First-principles data

Crystal & Space group & Case & Theory & Remark & Mean electron mass [electron masses] \\
\hline
CaIn2Te4 & I422 & - & HSE06 & - & 0.23 \\
Sb6TeO12 & R-3 & - & LDA & doubtful & 2.15 \\
Al7Sb5As2 & R3m & -1% biaxial strain in the (0001) plane & TASK & - & 0.36 \\
2H-WSe2 & - & +1.12% shear strain between [1-100] and [11-20] & r2SCAN+rVV10 & doubtful & 0.50 \\
MgZn5Se2Te4 & P3m1 & - & r2SCAN & - & 0.15 \\
ordered SrIn1.5Ga0.5O4 & R-3m & - & PBEsol & - & 0.28 \\
CCl2F3I & Cmce & -1.2% uniaxial strain along [001] & HSE06+D3(BJ) & doubtful & 3.68 \\
La2Si2O7 & C2/m & - & vdW-DF-cx & - & 0.67 \\
Ba2LaTaO6 & R-3 & -0.75% uniaxial strain along [1-100] & PBEsol & doubtful & 0.74 \\
Pb3Ti2SnO9 & Cm & -4.5% uniaxial strain along [001] & PBEsol & - & 1.33 \\
MgCu2SiS4 & I-42m & - & HSE06 & - & 0.26 \\
Cs3AuGe4 & Pmmn & - & r2SCAN & - & 0.69 \\